PBEsol on HSE06 geometries gives an O vacancy with 2 N in place of 2 O beside it (charge +6; 1.3 Å into the amorphous InGaZn4O7 from the interface; nearest its centre are N at 1.5 Å, N at 1.9 Å and O at 1.9 Å) in a stack of amorphous HfO2 on amorphous InGaZn4O7 (remark: atoms' shifts narrowly missed their lab check; one small model of the interface; includes a wider rearrangement of the stack; an unsure alignment; atoms move off their sites; the defect has rebonded away from its first site) an initial-state Zn 2p binding-energy shift caused by the defect (one atom 3.8 Å from the defect's centre) of 0.96 eV, an initial-state O 1s binding-energy shift caused by the defect (one atom 3.8 Å from the defect's centre, the lower in value of 2 sorts there) of 0.68 eV, an initial-state O 1s binding-energy shift caused by the defect (one atom 3.8 Å from the defect's centre, the higher in value of 2 sorts there) of 0.94 eV, an initial-state O 1s binding-energy shift caused by the defect (one atom 3.9 Å from the defect's centre) of 0.38 eV, an initial-state O 1s binding-energy shift caused by the defect (one atom 4.1 Å from the defect's centre) of -0.13 eV and an initial-state Hf 4f binding-energy shift caused by the defect (one atom 4.1 Å from the defect's centre) of 0.80 eV.